First-principles data

monoclinic MnNi$_{4}$Ge (C2/m, no. 12)
functional: r²SCAN
maximum sphere-projected spin moment: 3.45 μ_B